Simulation summary

Within DFT-LDA, SrH4O2Br2 (C2/m) (remark: doubtful: it includes the strain energy of another functional's geometry) is found to have a formation energy from the elements of -1.64 eV atom⁻¹. Experimentally, SrH4O2Br2 (phase not stated) has a formation enthalpy of -1330 kJ/mol (single crystal).
Hf4ZrS10 (No. 12) (+3% [010]/[001] shear strain) was studied in rev-vdW-DF2, where its harmonic mean of the directional hole effective masses equals 0.711 m_0, its elastic strain energy equals 3.230 meV atom⁻¹ and its shear component of the stress tensor equals 1.567 GPa.